DFT results

| formula | space group | case | method | remark | result |
|---|---|---|---|---|---|
| NbPd2 | Cmcm | - | DFT-PBEsol | - | intrinsic resistivity at 300 K 30.4 μΩ cm |
| tetragonal Al₄GaN₂As₃ | #119 | - | PET-OMat-S (machine-learned potential) | - | elastic constant C44 72.07 GPa; Voigt-Reuss-Hill Poisson ratio ν_VRH 0.266; empirically predicted hardness HV 7.912 GPa; speed of sound (longitudinal, polycrystalline) 6.308 km s⁻¹; shear sound speed (polycrystalline) 3.563 km s⁻¹; θD from elastic constants 456.1 K |
| LaInSe2 | R-3m | - | DFT-PBEsol | - | orientationally averaged effective hole mass (harmonic average) 0.268 m_0; G_VRH 19.69 GPa; aggregate Young's modulus Y (VRH) 50.46 GPa; elastic constant C11 63.74 GPa; elastic constant C12 20.59 GPa |
| rhombohedral ordered HgS₀.₂Se₀.₂Te₀.₆ | #160 | under uniaxial strain of +1% in the [0001] direction | DFT (LDA) | - | calculated bandgap energy 0.00 eV |
| hexagonal PtHfSi | #189 | - | DFT-r2SCAN | - | G_VRH 85.96 GPa; aggregate Young's modulus Y (VRH) 225.8 GPa; structural energy difference relative to the Pnma form 58.27 meV/atom; Voigt-Reuss-Hill Poisson ratio ν_VRH 0.314; speed of sound (longitudinal, polycrystalline) 4.781 km s⁻¹; shear sound speed (polycrystalline) 2.491 km s⁻¹ |
| SiGe3 | R3m | -1.5% biaxial strain in the (0001) plane | r2SCAN50 | - | calculated lowest direct band-gap energy E_dir 3.663 eV; E_strain 7.159 meV/atom; average in-plane stress (tensile positive) -3.655 GPa |
| Hf4Ru | I4/m | at 6 GPa | DFT-PBEsol | - | cell volume per atom 18.6 Å3/atom |
| rhombohedral GdNaSe₂ | #166 | ε_biax = -2.4% in the (0001) plane, all other strains zero | DFT-PBEsol | - | magnetic moment per atom 1.75 μB per atom |
| tetragonal Mg₄CsP₂As | #123 | - | mTASK | - | orientationally averaged effective hole mass (harmonic average) 1.337 m_0 |
| cubic Pt₄LaBa | #216 | - | DFT-r2SCAN | - | electron-phonon coupling constant λ 0.694; electron mean free path at 300 K 4.099 nm |
| Y5InN6 | P2/m | - | r2SCAN+D3(BJ) | doubtful: it includes the strain energy of another functional's geometry | enthalpy of formation -1.70 eV atom⁻¹ |
| tetragonal K₂Rb₂OBr₂ | #139 | - | DFT-HSE06 | - | calculated bandgap energy 2.14 eV |
| VRuNiAu | Pmmm | - | WC | doubtful: it includes the strain energy of another functional's geometry | enthalpy of formation -0.03 eV atom⁻¹ |
| trigonal HgCd₂Mg₃S₆ | #156 | - | B3PW91 | - | calculated lowest direct band-gap energy E_dir 2.410 eV |
| monoclinic Na₃Fr₂Cl₅ | #12 | - | DFT-PBEsol | - | effective mass of electrons 0.36 m_0 |
| B19 AuTi | #51 | biaxially strained by +1.5% in the (001) plane | AM05 | - | magnetic moment per atom 0.21 μB per atom |
| tetragonal MnCuAs | #129 | biaxially strained by -3% in the (001) plane | PBEsol+SOC | not the ground state | magnetic moment per atom 0.80 μB per atom |
| tetragonal AcLi₂BS₄ | #121 | - | DFT-PBEsol | - | cell volume per atom 18.4 Å3/atom |
| hexagonal MoNbTi₂N₄ | #187 | - | OFR2 | - | DOS within ~0.2 eV of EF 0.629 states/eV per atom |
| TaPt8 | I4/mmm | - | SevenNet-0 (machine-learned potential) | - | wavenumber of the lowest-lying optical phonon at the Brillouin zone centre (negative if imaginary) 48.18 1/cm |
| B2 AlRh | - | biaxially strained by +1% in the (111) plane | DFT-PBEsol | - | wavenumber of the lowest-lying optical phonon at the Brillouin zone centre (negative if imaginary) 272.1 1/cm |
| monoclinic In₂AlAs₂Bi | #8 | - | PET-OMat-S (machine-learned potential) | - | cell volume per atom 30.5 Å3/atom |
| LaY3In4O12 | Pm | - | DFT-r2SCAN | - | effective mass of electrons 0.40 m_0 |
| L12 Co₃Ti | - | biaxially strained by +1.5% in the (001) plane | AM05+SOC | - | magnetic moment per atom 0.67 μB per atom |